{"compound": "MgAl3PTe4", "space_group": "No. 1", "method": "DFT-r2SCAN", "shear modulus [GPa]": 22, "elastic modulus (E) [GPa]": 56}